Simulation summary

The (211) surface of HfRe [Pm-3m] was studied in DFT-r2SCAN, where its work function φ equals 3.97 eV.

Ba4Sc3TcO12 [Im-3m, no. 229] (ion: H, by: interstitial, directions: 3) was studied in r2SCAN (on a learned potential's structures, which DFT didn't relax again where its forces were small, with any size correction from that potential's own relaxations), where its 3D migration barrier of interstitial H equals 0.18 eV.

HfZr2O6 [P2_1/c, no. 14] was studied in DFT-r2SCAN, where its net magnetization equals 0.00 Bohr magnetons per atom.

TaReIrAl [F-43m, no. 216] was studied in DFT-r2SCAN, where its net magnetization equals 0.00 Bohr magnetons per atom.